GGA-PBEsol run on NbTaN2 (space group P-3m1) finished: Θ_D (elastic) = 629.7 K